First-principles data

DFT (r2SCAN) predicts that an In atom (bonded to 5 O; 2.64 Å from the defect) at an O vacancy (charge 0; the missing O was bonded to 3 In and 1 Zn; nearest metals In at 1.7 Å, Zn at 1.7 Å, In at 2.3 Å, In at 2.6 Å and Ga at 3.6 Å) in amorphous InGaZnO4 (remark: such values missed their lab check, which had only other elements; a learned potential made the glass) has a ¹¹⁵In nuclear quadrupole coupling constant (C_Q) of 284 MHz and an EFG tensor asymmetry of 0.15.
HSE06 on r²SCAN geometries predicts that an In atom (bonded to 5 O; 3.71 Å from the defect) at an O vacancy (charge +2; the missing O was bonded to 3 In and 1 Zn; nearest metals In at 2.3 Å, In at 2.4 Å, In at 2.4 Å, Zn at 2.7 Å and Ga at 3.6 Å) in amorphous InGaZnO_x (In/Ga/Zn molar ratio 4/1/1) (remark: such values missed their lab check, which had only other elements; a learned potential made the glass; includes a lasting rearrangement of the glass) has a ¹¹⁵In nuclear quadrupole coupling constant (C_Q) of 213 MHz.
LAK on r²SCAN geometries predicts that an In atom (bonded to 5 O; to 6 O without the defect; 2.55 Å from the defect) at interstitial H (charge -1; as a hydroxyl; nearest metals In at 2.6 Å, In at 2.6 Å, In at 2.8 Å, In at 2.9 Å and In at 3.0 Å) in amorphous InGaZnO_x (In/Ga/Zn molar ratio 10/1/1) (remark: such values missed their lab check, which had only other elements; a learned potential made the glass; it may ionize in a larger cell; metals trap two of the electrons, and in HSE06 such forms are almost never as stable as charge +1; includes a lasting rearrangement of the glass) has a ¹¹⁵In nuclear quadrupole coupling constant (C_Q) of -139 MHz.
DFT (r2SCAN) predicts that an In atom (neighbours O at 2.06, 2.07, 2.10, 2.10 and 2.42 Å; nearest metal Ga at 3.02 Å; 3.28 Å from the defect) at interstitial H (charge +1; as a hydroxyl; nearest metals In at 2.7 Å, In at 2.7 Å, In at 2.7 Å, Ga at 3.0 Å and In at 3.3 Å) in In-Ga-O in the amorphous phase (In:Ga at. ratio 1:1) (remark: such values missed their lab check, which had only other elements; a learned potential made the glass) has a ¹¹⁵In nuclear quadrupole coupling constant (C_Q) of -198 MHz and an EFG tensor asymmetry of 0.50.